{"formula": "Ge4SeSTe2", "case": "sheet", "xc": "DFT (r2SCAN)", "remark": "doubtful: it includes the strain energy of another functional's geometry", "ΔE_mix vs. isostructural 2D Ge2SeTe and 2D Ge2STe [meV atom⁻¹]": -1.212}
{"formula": "Al2Se3 (aluminum selenide)", "sg": "P3m1, no. 156", "experiment": "Al2Se3 (wurtzite, P63mc): band gap = 3.1 eV (298 K)", "xc": "r²SCAN+rVV10", "theoretical electronic band gap [eV]": 1.76}
{"formula": "Nb-Al-Sn compound Nb6AlSn", "sg": "Pm-3, no. 200", "xc": "SevenNet-l3i5 (machine-learned potential)", "heat of formation [eV per atom]": -0.18}
{"formula": "CdHgSTe", "sg": "Pm, no. 6", "case": "neutral mercury-on-cadmium antisite defect (next to 2 S and 2 Te), supercell size: 24 atoms, reference: pure elements", "xc": "DFT (r2SCAN)", "formation enthalpy [eV]": 0.94}
{"formula": "Pd6Sn2Si (palladium tin silicide)", "case": "film, in (10-10) orientation,, film thickness ~12 Å, plane indexed on the ordered lattice, Pt replacing the outermost Pd atoms", "xc": "DFT (PBEsol)", "electronic density of states near the Fermi level (within about 0.2 eV) [states/eV per atom]": 0.295}
{"formula": "Ta2SnSe4 (tantalum tin selenide)", "sg": "Imm2, no. 44", "xc": "DFT (PBEsol)", "remark": "without LO-TO splitting", "highest Γ-point phonon frequency [cm^-1]": 265}
{"formula": "D022 TaAl3", "case": "substitutional manganese impurity at the tantalum site, dopant: Mn, 11.1%", "xc": "r²SCAN+rVV10", "electronic density of states near the Fermi level (within about 0.4 eV) [states/eV per atom]": 0.184, "spin polarization ratio near the Fermi energy [%]": -0.53, "net μ_spin per cell [Bohr magnetons]": 2.435, "maximum local spin moment [Bohr magnetons]": 2.973}
{"formula": "Hf4NiAl", "sg": "P4/mcc", "case": "(101) surface, 8.1 Å film", "xc": "DFT (r2SCAN)", "surface formation energy [J m⁻²]": 1.94}
{"formula": "Rh-Pt-Cu-Al compound Rh2PtCuAl8", "sg": "C222, no. 21", "case": "neutral copper-on-platinum antisite defect, supercell of 48 atoms", "xc": "TM", "electronic density of states near the Fermi level (within about 0.4 eV) [states/eV per atom]": 0.412}
{"formula": "MgPb3Sn2Te6", "sg": "P-1", "case": "neutral Sn-on-Te antisite (next to 2 Mg, 3 Pb and 1 Sn), 36-atom cell, from the pure elements", "xc": "AM05", "remark": "doubtful: it includes the strain energy of another functional's geometry", "formation enthalpy [eV]": 2.16}
{"formula": "Sc6TaO12 (scandium tantalum oxide)", "sg": "R-3, no. 148", "xc": "r²SCAN+rVV10", "heat of formation [eV per atom]": -3.64}
{"formula": "Sr2OTe (110)", "sg": "Cmcm, no. 63", "case": "film thickness 16.2 Å", "xc": "DFT (r2SCAN)", "ionization potential [eV]": 4.49}